B4C(010) [Cm] on top of MgCN2(11-20) [R-3m]
functional: r2SCAN+rVV10
ideal work of separation: 1.63 J m⁻²
shortest interatomic distance across the interface: 1.53 angstrom
dipole potential step across the interface: 1.47 eV

F-terminated diamond(111) contacted by Hf2Si
functional: r2SCAN
interface energy: -3.29 J m⁻²

BeTe(110) [F-43m] with a HfO2(110) [Fm-3m] overlayer
functional: r2SCAN+rVV10 with HSE06 band edges
valence band offset E_v(HfO2) − E_v(BeTe): -2.62 eV
conduction band offset E_c(HfO2) − E_c(BeTe): 0.43 eV

Pb0.5Ca0.5HfO3/LaScO3 heterojunction (substrate: Pb0.5Ca0.5HfO3(001))
functional: a dielectric-dependent hybrid + SOC
remark: this method failed a lab check: barrier for electrons
conduction band offset E_c(LaScO3) − E_c(Pb0.5Ca0.5HfO3): 0.758 eV

largely disordered RuSc gate on a-ZrO2, with 2 O/nm² at the interface
functional: r2SCAN
remark: a learned potential made the glass; this method failed its lab check
effective metal work function: 3.539 eV

SiO2(amorphous)/HfO2(largely crystalline) with a layer of 50% Ca–50% Dy mixed oxide
functional: r2SCAN with HSE06's opening
remark: a learned potential made the glass; 4f levels left out
theoretical electronic band gap of the slab model: 4.911 eV

crystalline WZrC2 gate on a-Al2O3, with 2 O/nm² at the interface
functional: r2SCAN with HSE06 band edges
remark: a learned potential made the glass; doubtful
hole Schottky barrier: 3.439 eV

P63/mmc Hf(0001) on P63cm YInO3(11-20)
functional: r2SCAN+rVV10 with HSE06 band edges
remark: this method failed a lab check: a barrier's change between two metals on one substrate
electron Schottky barrier: -0.06 eV
hole Schottky barrier: 3.63 eV

Si(110) contacted by WSi2, with segregated Mo
functional: r2SCAN with HSE06 band edges
remark: this method failed its lab check
electron Schottky barrier: 0.59 eV
hole Schottky barrier: 0.53 eV

Al0.125Ga0.875As0.9375P0.0625/GaAs on GaAs(001)
functional: HSE06 + SOC
conduction band offset E_c(GaAs) − E_c(Al0.125Ga0.875As0.9375P0.0625): -0.091 eV
valence band offset E_v(Al0.125Ga0.875As0.9375P0.0625) − E_v(GaAs): -0.096 eV
theoretical E_g(Al0.125Ga0.875As0.9375P0.0625): 1.491 eV
theoretical E_g(GaAs): 1.304 eV

Ag2BaS2(0001) [P-3m1] on top of LuNbO4(010) [C2/c]
functional: r2SCAN+rVV10
ideal work of separation: 0.49 J m⁻²
shortest interatomic distance across the interface: 2.44 angstrom
dipole potential step across the interface: 0.26 eV

La2O2S(01-11) [P-3m1] on top of AlInN2(100) [Pmc2_1] [wurtzite (11-20)]
functional: r2SCAN+rVV10
ideal work of separation: 1.59 J m⁻²
shortest interatomic distance across the interface: 1.81 angstrom
dipole potential step across the interface: -1.52 eV